Calculated properties

With DD-PBE0 on HSE06 geometries, we obtain for a B vacancy (VB) in c-boron nitride (charge 0, spin 3/2, about Td symmetry, nucleus: B with 4 N at 1.56 Å, 3.85 Å from the atom with the most spin, mean of 12 alike) a ¹¹B Fermi contact term A_iso of 0.43 MHz, a dipolar hyperfine coupling T of ¹¹B (A∥ = a_iso + 2T) of 0.29 MHz, a ¹¹B quadrupolar coupling constant CQ of -0.03 MHz and a site spin magnetisation (Voronoi-cell integration) of 0.004 electrons. With HSE06 hybrid DFT, we obtain for As on Si's site next to B on Si's site in α-quartz SiO2 in P3221 (charge -1, spin 1/2, about C1 symmetry, nucleus: B with 4 O at 1.45 to 1.49 Å, part of the defect, 2.9 Å from the atom with the most spin) (remark: this charge is never the stable one; in a test radical the isotropic part was over 25% off the all-electron value) a ¹¹B Fermi contact term A_iso of -7.44 MHz and a dipolar hyperfine coupling T of ¹¹B (A∥ = a_iso + 2T) of 1.82 MHz.